Calculated properties

LDA run on Ba3Ti2O6 [I4/mmm] finished: density of states within about 0.4 eV of the Fermi energy = 0.457 states/eV per atom